| crystal | case | functional | remark | activation energy from the adsorbed reactant [eV] |
|---|---|---|---|---|
| the reaction Ru(Me-amd)2* → Ru(Me-amd)* + Me-amd* on Ru(10-15) | Me-amd: N,N'-dimethylacetamidinate | rev-vdW-DF2 | this method missed its lab check; the barrier may be too low, as DFT didn't follow the whole path; the barrier may be far too high, as the path may not begin at the reactant's lowest pose | 0.30 |
| *CH3C(CH)NCHCHNC(CH2)CH3 → *CH3C(CH)NCHCHNC(CH)CH3 + *H on the Al/Ni-terminated NiAl(110) facet | - | optB88-vdW//rev-vdW-DF2 | the same calculation in rev-vdW-DF2 missed its lab check | 0.41 |
| *AlH2 → *AlH + *H on the Al/Rh-terminated RhAl(110) facet | - | r2SCAN+rVV10//rev-vdW-DF2 | the same calculation in rev-vdW-DF2 missed its lab check | 0.05 |
| H-transfer step from adsorbed CH2CHCH to the Co(0001) surface, CH2CHCH* → CHCHCH* + H* | - | rev-vdW-DF2 | this method missed its lab check | 0.41 |